We ran DFT (PBEsol) on the point defect Nb_Hf in hafnium cobalt silicide HfCoSi (Pnma, no. 62) (sublattice concentration 1/8) and found that its substitution energy is 0.34 eV.
When Ge substituting for Ga in La3Ga4Cl (I4/mcm) (1 in 16) is calculated with MACE-MPA-0 (machine-learned potential), the substitution energy is -0.24 eV.
When the point defect Hf_Nb in TiNbAl2 intermetallic (P4/mmm, no. 123) (sublattice concentration 1/8) is calculated with DFT (PBEsol), the substitution energy is -0.01 eV.
When the point defect P_Si in cubic antiperovskite Ca3SiO (sublattice concentration 1/7) is calculated with BEEF-vdW (remark: doubtful: it includes the strain energy of another functional's geometry), the substitution energy is -0.72 eV.
When Te substituting for As in MgSiPAs (I212121) (1 in 10) is calculated with TM (remark: doubtful: it includes the strain energy of another functional's geometry), the substitution energy is 1.10 eV.
When the point defect P_N (site 5 of 6) in zinc aluminum zirconium nitride Zn3Al2Zr3N8 (Cm, no. 8) (sublattice concentration 1/16) is calculated with r2SCAN+rVV10, the substitution energy is 0.85 eV.
When P substituting for S in Be2SSe (P-4m2) (1 in 16) is calculated with r2SCAN+D4, the substitution energy is 3.24 eV.
When the point defect Cd_In (9-fold site) in Sr2In3 intermetallic (C2/m, no. 12) (sublattice concentration 1/18) is calculated with hybrid DFT (HSE06) (remark: doubtful: it includes the strain energy of another functional's geometry), the substitution energy is 0.31 eV.
When the point defect Mn_Ni in Ti4NiCu intermetallic (P4/mmm, no. 123) (sublattice concentration 1/4) is calculated with DFT (r2SCAN), the substitution energy is 0.75 eV.
We ran hybrid DFT (HSE06) on the point defect Ni_Al (site 2 of 7) in MoAl4 intermetallic (Cm, no. 8) (sublattice concentration 1/24) (remark: doubtful: it includes the strain energy of another functional's geometry) and found that its substitution energy is 1.78 eV.
When Sb substituting for Sn (site 1 of 2) in CsRbMgSn (Amm2) (1 in 8) is calculated with PET-OMat-S (machine-learned potential), the substitution energy is -0.69 eV.
When Ag substituting for Sn (next to 3 Br and 3 I) in Sn3Br2I4 (P-3m1) (1 in 12) is calculated with hybrid DFT (HSE06) (remark: doubtful: it includes the strain energy of another functional's geometry), the substitution energy is 1.57 eV.
When the point defect N_O in potassium lithium tantalum oxide KLi3Ta4O12 (Im-3, no. 204) (sublattice concentration 1/24) is calculated with DFT (r2SCAN) (remark: doubtful: it includes the strain energy of another functional's geometry), the substitution energy is 5.34 eV.
We ran r2SCAN+SOC on the point defect Te_S in Y4SnN2S (P-6m2, no. 187) (sublattice concentration 1/4) and found that its substitution energy is 2.71 eV.
We ran DFT (r2SCAN) on the point defect Ge_Al (site 2 of 2) in La12AgAl3 intermetallic (P4/mmm, no. 123) (sublattice concentration 1/6) and found that its substitution energy is -0.87 eV.
When vanadium incorporated on the W sublattice in zirconium tungsten nitride Zr3WN6 (Cmc2_1, no. 36) (sublattice concentration 1/4) is calculated with DFT (r2SCAN), the substitution energy is 0.29 eV.
We ran hybrid DFT (HSE06) on the point defect Al_Ge in Ta2V2GeSi (P4mm, no. 99) (sublattice concentration 1/4) (remark: doubtful: it includes the strain energy of another functional's geometry) and found that its substitution energy is 0.74 eV.
When Sn substituting for Sb (site 3 of 4) in Na3InSb2 (P21/c) (1 in 16) is calculated with r2SCAN+rVV10, the substitution energy is 1.21 eV.
We ran MACE-MPA-0 (machine-learned potential) on the point defect Rh_Ti (3-fold site) in titanium carbide Ti8C5 (R-3m, no. 166) (sublattice concentration 1/16) and found that its substitution energy is 0.85 eV.
When the point defect Hf_Eu in europium iron silicide EuFe2Si2 (I4/mmm, no. 139) (sublattice concentration 1/5) is calculated with PET-OMat-S (machine-learned potential), the substitution energy is -0.01 eV.
We ran hybrid DFT (HSE06) on the point defect Sc_Ti in 1T-titanium diselenide (P-3m1, no. 164) (sublattice concentration 1/9) (remark: doubtful: it includes the strain energy of another functional's geometry) and found that its substitution energy is -0.57 eV.
We ran r2SCAN+rVV10 on Cd substituting for In in HInO2 (P213) (1 in 8) and found that its substitution energy is 3.32 eV.
We ran r2SCAN+rVV10 on the point defect Cd_Al (site 5 of 5) in Ag3Al5 intermetallic (P4mm, no. 99) (sublattice concentration 1/20) and found that its substitution energy is 0.25 eV.
When Ni substituting for Ga in beta-GaSe (P63/mmc) (1 in 16) is calculated with PET-OMat-S+D3(BJ) (machine-learned potential), the substitution energy is 1.86 eV.